* Ag2ScAsSe4 in Imma: HSE06 computed minimum direct band gap 1.18 eV, computed energy gap including spin-orbit interaction 0.34 eV
* triclinic C₁₀H₉CdNO₈ in P1̄, no. 2: r2SCAN+rVV10 C 2p PDOS per atom integrated over occupied states 2.4, DOS-weighted average of E − E_VBM over occupied C 2p states -5.40 eV, O 2p PDOS per atom integrated over occupied states 4.7, DOS-weighted average of E − E_VBM over occupied O 2p states -2.97 eV
* SrPt2CuSi2 in P-3m1: r2SCAN interband contribution to ε2 at 3 eV 8.5, interband contribution to ε2 at 5 eV 5.9
* Y4RhBi in P21/m: r2SCAN DOS at EF 0.72 per eV per atom
* hexagonal Y₂Ni₂Te in P6̄m2, no. 187: r2SCAN Y 4d PDOS per atom integrated over occupied states 2.1, normalized first moment of the occupied Y 4d projected density of states about EF -2.64 eV, Ni 3d PDOS per atom integrated over occupied states 8.8, normalized first moment of the occupied Ni 3d projected density of states about EF -2.20 eV, Te 5s PDOS per atom integrated over occupied states 1.7, normalized first moment of the occupied Te 5s projected density of states about EF -11.75 eV
* monoclinic Ta₁₁Nb₅ in Pm, no. 6: r2SCAN stiffness coefficient c44 55.3 GPa, stiffness coefficient c55 54.7 GPa, stiffness coefficient c66 54.0 GPa, stiffness coefficient c15 -0.1 GPa, stiffness coefficient c25 0.1 GPa, stiffness coefficient c35 -0.1 GPa
* SrYCu2 in Amm2: r2SCAN Y 4d PDOS per atom integrated over occupied states 2.2, normalized first moment of the occupied Y 4d projected density of states about EF -1.71 eV, Cu 3d PDOS per atom integrated over occupied states 9.8, normalized first moment of the occupied Cu 3d projected density of states about EF -3.18 eV
* PaAs in Fm-3m: r2SCAN reflectance at 450 nm 39 %, reflectance at 550 nm 27 %, reflectance at 633 nm 25 %, reflectance at 650 nm 27 %
* FeSnCl4 in P21/c: r2SCAN+U+rVV10 Fe–Cl nearest-neighbor distance 2.38 Å, Sn–Cl nearest-neighbor distance 2.63 Å
* HgCdZnF6 in P-31c: r2SCAN shifted to the HSE06 gap refractive index at 589 nm (E ⊥ c) 1.64, refractive index along the c axis at 589 nm 1.59
* tetragonal Ba₂CdAl₇ in P4̄m2, no. 115: r2SCAN mean atomic volume 24 Å³ per atom
* Sc(HPO4)(H2PO4)·H2O in P21/c: r2SCAN hole effective mass along the a axis 1.8 mₑ, effective mass of holes in the b direction 2.5 mₑ